Computed values

* ZrTiN2 (R-3m): PET-MAD-S 1.6 (machine-learned potential) ΔHf -1.93 eV/atom
* WMoN2 (P-6m2): r²SCAN ΔHf -0.30 eV/atom